Li2Te(110) on top of hexagonal CdSe(10-10) / r2SCAN+rVV10 with HSE06 band edges / valence offset (film less substrate): 0.316 eV / conduction offset (film less substrate): 1.78 eV